Calculations on orthorhombic Zr3Co3Zn2Hg (#38) (Amm2 ordering, 50% unlike pairs) with MACE-MPA-0 (machine-learned potential) yield an energy relative to the Amm2 ordering with 33% unlike pairs of 2.150 meV atom⁻¹.